First-principles data

r2SCAN+rVV10 run on rhombohedral Tl3InCl4 in R-3m finished: V/N = 27.2 Å^3/atom